Calculated properties

When one impact of a neutral 15 eV He atom on clean W(100) (incident along the normal, on a line that passes 0.81 Å from W at the top and 1.67 Å from W 1.5 Å below the top, slab at 0 K, at the moment of the greatest force on the projectile) is calculated with r2SCAN molecular dynamics (remark: one trajectory, not a mean), the force on the incident particle is 39.4 eV/Å, the projectile–W nearest-neighbor distance is 1.21 Å, the depth of the projectile relative to the highest host atom (positive below, negative above) is -0.77 Å and the projectile kinetic energy E_k is 5.65 eV.
When the etch step (*Si)SiCl3 + Cl(g) → *Si• + SiCl4(g) (Cl• breaking the last Si-Si back bond; once the site has reacted with 2 Cl2) on (100)-(2×1) Si0.5Ge0.5 with one Cl on each dimer atom (1.22 nm² cell) is calculated with r2SCAN+rVV10 (remark: not checked against measurements; includes the strain of a crowded layer; one random arrangement of the alloy; other bonds change too), the product desorption energy is 0.32 eV.
When Ta(NH2)Cl4* → Ta(HCl)(NH)Cl3* on the N-terminated ε-TaN(10-11) surface is calculated with optB88-vdW//rev-vdW-DF2 (remark: this method puts whole depositions too far uphill; a bond is so stretched that an adsorbate may be little more than its pieces), the Δ_rE for separately adsorbed species is 1.33 eV.
When an In atom (with a share of the trapped electrons; neighbours O at 2.10, 2.24, 2.26 and 2.38 Å; nearest metal In at 2.95 Å; 2.73 Å from the defect) at an O vacancy holding one H (charge -1; as H on metal; the missing O was bonded to 2 In and 1 Ga; nearest metals Ga at 1.6 Å, In at 2.1 Å, In at 2.7 Å, Ga at 3.5 Å and Ga at 3.6 Å) in a-InGaZnO4 obtained at a quenching rate of 270 K ps⁻¹ is calculated with HSE06 ΔSCF on r2SCAN geometries (remark: not checked against measurements; a learned potential made the glass; it may ionize in a larger cell; metals trap two of the electrons, and in HSE06 such forms are almost never as stable as charge +1; without the cell's charged background, about 0.2 eV higher per unit of positive charge), the In 3d core-level binding energy shift relative to the In average in the defect-free film is -0.54 eV.
We ran r2SCAN on HSE06 geometries on a substitutional nitrogen impurity next to a substitutional zinc impurity in silicon (charge 0, spin 1/2, about Cs symmetry, nucleus: Si with 3 Si at 2.33 to 2.36 Å and 1 Zn at 2.39 Å, 3.87 Å from the atom with the most spin) and found that its spin-up minus spin-down electron count in the atom's Voronoi cell is 0.005 electrons.
We ran HSE06 on an O vacancy near the interface of Hf0.5Zr0.5O2 on SiO2 on Si(001) (1.8 Å into the amorphous Hf0.5Zr0.5O2 from interface 3, the second interface of SiO2 with Hf0.5Zr0.5O2, at a site bonded to 1 Hf + 1 Si) (remark: one site in one model) and found that its total spin magnetic moment (q = +2) is 0.00 μB and its shortest Si-Hf distance across the vacancy in charge state +2 is 4.96 Å.
When gaseous NbS⁺ (triplet, cation of: niobium monosulfide) is calculated with B2GP-PLYP-D3(BJ)//ωB97X-D3(BJ) (remark: the singlet is spin-contaminated, so the true gap is probably about twice this; spin-contaminated), the E(singlet) − E(triplet) is 0.20 eV.
When a shorted FeCAP made of (001)-oriented Pca21 Hf0.5Zr0.5O2 and W(110) electrodes (8 cation planes thick, ordered alloy, at +2% biaxial strain, bcc W strained to fit the film, abrupt single-domain model, polarization counted from cubic fluorite, planes counted from the interface that the polarization points away from) is calculated with r2SCAN+rVV10 (remark: not checked against measurements), the average Bader charge of the cations in cation plane 7 is 2.66 e and the average Bader charge of the cations in cation plane 8 is 2.29 e.